First-principles data

SiC [P3m1, no. 156] by DFT (PBEsol) → ρ_calc 3.216 g/cm³, mean nearest-neighbour (NN) spacing 1.886 angstrom, lattice parameter along the a axis 3.080 angstrom, c 12.60 angstrom, d_min(Si–any atom) 1.885 angstrom; vs expt.: SiC (phase not stated): density 3.21 g/cm³ (platelets)